DFT results

Within r2SCAN+U, Cr3Sr5O12F in P2_1, monoclinic is found to have a number of electrons in occupied 3d states per Cr atom of 3.9, a normalized first moment of the occupied Cr 3d projected density of states about the VBM of -5.01 eV, a number of electrons in occupied 2p states per O atom of 5.0, a normalized first moment of the occupied O 2p projected density of states about the VBM of -3.99 eV, a number of electrons in occupied 2p states per F atom of 5.8 and a normalized first moment of the occupied F 2p projected density of states about the VBM of -4.70 eV.